Computed values

Crystal	Space group	System	Method	Remark	Surface energy [J m-2]
MgBaO2(100) slab	P4/nmm	11.8 Å film	PBEsol+D3	doubtful: it includes the strain energy of another functional's geometry	1.15
Ag5AuY6(001) slab	P2/m	7.6 Å film	BEEF-vdW	doubtful: it includes the strain energy of another functional's geometry	1.07
AlAu5(10-10) slab	P-62m	12.9 Å film	MACE-MPA-0 (machine-learned potential)	-	0.77
Ag2SiTe3(010) slab	Imm2	6.5 Å film	PET-OMat-S (machine-learned potential)	-	0.14
NiF3(11-20) slab	R-3	9.6 Å film	HISS	doubtful: it includes the strain energy of another functional's geometry	0.08
IrZrBa(100) slab	P4/nmm	11.7 Å film	r2SCAN	-	1.06
Ba6O5F(010) slab	C2/m	11.6 Å film	r2SCAN	-	0.87
Au3Ag2	P4/m	(110) surface, 9.0 Å film	PET-OMAD-S (machine-learned potential)	-	1.27
MoWGe4(010) slab	Cmmm	8.2 Å film	PET-OMAD-S (machine-learned potential)	-	1.65
ZrPtPd2	Cmcm	(001) surface, 4.6 Å film	SOGGA	doubtful: it includes the strain energy of another functional's geometry	1.99
AgIn2Sn2	I4mm	(110) surface, 11.5 Å film	PET-OMat-S (machine-learned potential)	doubtful: the cells may differ in a second way, such as a distortion that only some of them made, so their differences needn't come from the stated change	0.35
Sc2Te3(010) slab	C2/c	12.2 Å film	PBEsol	-	0.39
SnTa2O6(110) slab	C2/m	10.6 Å film	MACE-MPA-0 (machine-learned potential)	doubtful: the cells may differ in a second way, such as a distortion that only some of them made, so their differences needn't come from the stated change	0.53
Hf3FeRh2	P4/mmm	(101) surface, 11.9 Å film	LDA	doubtful: it includes the strain energy of another functional's geometry	2.67
Ag8Sc(110) slab	I4/mmm	12.2 Å film	optB88-vdW	doubtful: it includes the strain energy of another functional's geometry	0.94
Ti5Sb(010) slab	Cmmm	13.0 Å film	r2SCAN	-	2.26
Ag2Pt3(110) slab	I4/mmm	3.9 Å film	r2SCAN	-	1.69
Ga4InN2As3(11-20) slab	R3m	3.7 Å film	LDA	doubtful: it includes the strain energy of another functional's geometry	0.28
Al2InP2As(10-10) slab	P63mc	6.9 Å film	PBEsol	-	0.64
Mg2ZnN2	C2/m	(100) surface, 13.9 Å film	r2SCAN+D3(BJ)-ATM	-	1.46
Cd2MgSTe2(010) slab	Cm	4.4 Å film	r2SCAN+D3(BJ)-ATM	-	0.37
TaVCrC2	R3m	(11-20) surface, 4.5 Å film	PBEsol	-	3.42
BiAgBaTe3(010) slab	P21/m	9.0 Å film	PBEsol	-	0.41
CaAs2	Pnma	(010) surface, 9.4 Å film	r2SCAN	-	0.53